one-shot HSE06 on r²SCAN+rVV10 orbitals and geometries predicts that a free-standing (100) film of 6 cation layers cut from rutile (P42/mnm) SnO2 (2×1 cell, with 2 HCl taken up on each face per 30 Å² cell) (remark: this method missed its lab check; sensitive to the arrangement of H; the k-mesh can miss a band edge) has a bulk-referenced ionization potential (average of the two surfaces) of 9.21 eV.
ωB97M-V/SMD//B3LYP-D4 predicts that the third transition state in the aqueous cleavage of the Si-N bond of SiF3-N(SiH3)2 (a cluster model of silicon nitride) by HCl (3 further explicit waters, etchant at 1 mol/L, its parts already together, associative path; at this point: H transfer) has a Wiberg bond order (WBO) of the silicon–nitrogen bond to the leaving group of 0.63, a charge of the central Si in Knizia's intrinsic atomic orbital scheme of 1.97 e and an IAO charge on the leaving N of -1.25 e.
DFT-r2SCAN gives tetragonal P42/nmc Hf0.5Zr0.5O2 with Zn substituting 3.12% of the cation sites and charge-compensating vacancies on 1.56% of the O sites (stress-free, one quasi-random Zr16Hf15ZnO63 cell) (remark: not checked against measurements) a smallest of the three pseudocubic lattice parameters of 5.082 angstrom, a pseudocubic lattice parameter b_pc, with a_pc ≤ b_pc ≤ c_pc of 5.082 angstrom and a length of the longest pseudocubic cell edge of 5.207 angstrom.
DFT-r2SCAN gives polar orthorhombic (Pca21) HfO2 with Al on 3.12% of the cation sites and V on 3.12% of the cation sites (stress-free, one quasi-random Hf30AlVO64 cell, single domain, axis 1 the long one and 3 along the polarization as counted from fluorite) (remark: not checked against measurements) an e33 of -1.59 C/m², an e31 of -2.92 C/m², an e32 of -1.69 C/m², an e15 of -0.62 C/m² and an e24 of 0.77 C/m².
DFT-r2SCAN predicts that an O vacancy with added 2 H near the interface of amorphous Al2O3 on bixbyite In2O3(001) (4.7 Å into the bixbyite In2O3 from interface 1) (remark: one site in one model; the passivant doesn't stay bonded at the defect; not checked against measurements) has a binding energy (positive if bound) relative to 2 separate atoms of interstitial H 7.3 Å into the bixbyite In2O3 (Fermi level at the VBM of bixbyite In2O3) of -0.98 eV and a binding energy (positive if bound) relative to 2 separate atoms of interstitial H 7.3 Å into the bixbyite In2O3 (Fermi level at mid-gap of bixbyite In2O3) of -0.98 eV.
ωB97M-V//ωB97X-D3(BJ) gives gaseous Ru(iPrCp)2 (name: bis(isopropylcyclopentadienyl)ruthenium) a Ru 4d character of the vertically ionized orbital of 85 %, a C 2p character of the vertically ionized orbital of 14 % and a root-mean-square radius of the orbital emptied on vertical ionisation of 1.4 angstrom.
harmonic transition-state theory on RPBE//rev-vdW-DF2 gives the bond-breaking step NH3* → NH2* + hydrogen adatom on ruthenium (0001) with a preadsorbed NH density of 5.9 nm⁻² (1.02 nm² cell) (remark: any barrier to entering the layer is left out) a log10(reaction probability per collision from the gas) at 300 °C, site blocking by the layer ignored of -10.1.
r²SCAN+rVV10 gives ZrCp(NMe2)3 adsorbed on bare Ge(100), with buckled dimers (p(2×2)) (coverage 0.78 per nm², intact) a shortest N-Ge bond length between adsorbate and surface of 2.12 angstrom, a largest Zr-N bond length change, adsorbed minus free molecule of 0.225 angstrom, a largest Zr-C bond length change, adsorbed minus free molecule of -0.066 angstrom and a largest C-N bond length change, adsorbed minus free molecule of 0.037 angstrom.
B2GP-PLYP-D3(BJ)//ωB97X-D3(BJ) gives the gas-phase EI fragmentation pathway SiF3Cl + e⁻ → SiF3 + Cl⁺ + 2e⁻ (remark: not checked against measurements) a 0 K thermochemical limit for the reaction of 17.83 eV.
binary-encounter-Bethe (BEB) theory on Hartree-Fock orbitals with an ωB97M-V threshold gives gaseous MoO(OH) (name: hydroxooxomolybdenum) (remark: not checked against measurements; Hartree-Fock's electronic state may differ from DFT's) a Maxwellian electron-impact ionization rate coefficient at T_e = 2 eV of 3e-16 m³/s, a Maxwellian electron-impact ionization rate coefficient at T_e = 3 eV of 1.9e-15 m³/s, a Maxwellian electron-impact ionization rate coefficient at T_e = 5 eV of 1.1e-14 m³/s and a Maxwellian electron-impact ionization rate coefficient at T_e = 10 eV of 5.1e-14 m³/s.
rev-vdW-DF2//r²SCAN+rVV10 predicts that H2 adsorbed on a full inhibitor layer of 3-hexyne (bound by hexyne → C6H9* + ½ H2; 3.3 per nm²) on bare Mo(110) (1.54 nm² cell) (remark: r2SCAN+rVV10 missed its lab check on layers' densities and losses; the reference surface relaxed to a lower form) has a ΔE_ads for the molecularly adsorbed state (negative = stable) of -0.07 eV.
B2GP-PLYP-D3(BJ)//ωB97X-D3(BJ) predicts that the gas-phase dissociative ionization e⁻ + SiF(NMe2)3 → SiF(NMe2)2 + NMe2⁺ + 2 e⁻ (remark: not checked against measurements; a ground state's spin is unsure; the ion is taken intact, though it has a lower isomer) has a 0 K thermochemical limit for the reaction of 13.13 eV.
DFT-r2SCAN predicts that the Σ3 ATGB with boundary planes (77-5) and (-1 -1 11) and tilt axis [1-10] in cubic rock-salt MgO (remark: not checked against measurements; a lower structure may exist) has a W_sep (to plain, relaxed crystal faces) of 3.58 J/m^2.
LAK on r²SCAN geometries gives the 96 O atoms in a-InGaZnO4 at a low density of 4.75 g/cm³ (defect-free, quenched sample 2) (remark: such values missed their lab check; a learned potential made the glass) a mean absolute C_Q(¹⁷O) (all sites) of 4.03 MHz, a ⟨abs(C_Q)⟩ of ¹⁷O over the 73 sites with 3 metal–O bonds each of 4.52 MHz and a ⟨abs(C_Q)⟩ of ¹⁷O over the 23 sites with 4 metal–O bonds each of 2.46 MHz.
ωB97M-V//ωB97X-D3(BJ) predicts that the gas-phase dissociation InMe(NH2)2⁻ → In(NH2)2 + CH3⁻ (remark: not checked against measurements) has a fragmentation energy at 0 K of 2.99 eV.
r²SCAN with a full core hole predicts that an O atom (of a hydroxyl; neighbours Ga at 1.89 Å (which has 4 O), Zn at 2.15 Å (5 O); H at 0.967 Å; 0.97 Å from the defect) at interstitial H (charge +1; as a hydroxyl; nearest metals Ga at 2.3 Å, Zn at 2.6 Å, Ga at 2.9 Å, In at 3.1 Å and Ga at 3.2 Å) in a-InGaZnO (In:Ga:Zn = 2:2:1) (1 eV broadening, energy scale calibrated to ZnO's measured peak) (remark: not checked against measurements; a learned potential made the glass; includes a lasting rearrangement of the glass) has a X-ray absorption cross-section σ at O K-edge peak 1 of 2 of 1.47 Mb and a cross section at the 2nd of 2 maxima in the O K-edge NEXAFS of 0.83 Mb.
r²SCAN + SOC predicts that D022 titanium trialuminide (D022 structure) (remark: not checked against measurements) has an A_FS (sum of spin-up and spin-down) of 21.4 Å⁻², a Fermi velocity averaged over the Fermi surface of 5.70 ×10⁵ m/s and a N(E_F) of 0.394 states/(eV atom).
DFT-r2SCAN predicts that Ru substituting for Al at the unstable stacking fault for [001] slip on the (110) plane of RuAl (ruthenium aluminide) (space group Pm-3m) (remark: this method probably overstates the magnetism) has a μ(Ru) at the nearest site to the fault plane of 1.27 μB and a μ(Ru) far from the fault of 1.42 μB.
ωB97M-V//ωB97X-D3(BJ) predicts that the gas-phase dissociation CHCl=CHCl⁺ → CHClCH + Cl⁺ (parent molecule: (Z)-1,2-dichloroethylene) (remark: not checked against measurements; the ion is twisted about the double bond) has a fragmentation energy at 0 K of 7.67 eV.
ωB97M-V//ωB97X-D3(BJ) predicts that the product complex of the gas-phase ligand exchange IrF6 + Al(CH3)2Cl → IrClF5 + Al(CH3)2F (quartet) (remark: not checked against measurements; strong spin-orbit coupling is left out) has an enthalpy change from the free reactants at 298 K of -299.9 kJ mol⁻¹.
BEEF-vdW on rescaled rev-vdW-DF2 geometries gives I in place of one Rh atom in the top plane of the Rh(111) surface (I relaxes off the site) (remark: the same calculation in rev-vdW-DF2 missed its lab check on pure metals) a formation energy of substitutional I on the Rh site relative to HI(g) − 1/2 H2(g) and Rh(s) of -0.86 eV and an impurity segregation energy, E(this site) − E(same site type 4.3 Å deep) of -3.12 eV.
HSE06 ΔSCF on r²SCAN+rVV10 geometries predicts that an O atom (in C2H4O2; bonded to H and C) of reacted acetic acid (inserted into a surface Si-Si bond) on (NH2 + H)/Si(100)-(2×1) (one pair per dimer, all NH2 on one side of the row) (coverage 0.85 per nm²) (remark: not checked against measurements; other products may be lower) has an O 1s BE shift (ref. O bound to H and C in AcOH gas) of -3.29 eV.
scalar-relativistic r²SCAN predicts that an isolated neutral Hf–Ta atom pair (lowest electronic state found) has an energy gap between the two lowest electronic configurations found at 0.4 Å of 0.16 eV, an energy gap between the two lowest electronic configurations found at 0.45 Å of 0.67 eV, an energy gap between the two lowest electronic configurations found at 0.5 Å of 0.38 eV, an energy gap between the two lowest electronic configurations found at 0.8 Å of 0.60 eV, an energy gap between the two lowest electronic configurations found at 1.2 Å of 0.66 eV and an energy gap between the two lowest electronic configurations found at 1.3 Å of 0.23 eV.
DFT-HSE06 predicts that S on N's site in β-Si3N4 (space group P63/m) (on the N site with 3 Si neighbours at a mean 1.73 Å, net spin 0 μB at charge +1 and 1 μB at charge 0) (remark: one charge is never the lowest (negative U); such energies were too low in their lab check) has an optical ionization energy (vertical) for electron detrapping from charge 0 of 4.31 eV and a vertical optical emission energy, defect to valence band, charge 0 before capture of 1.46 eV.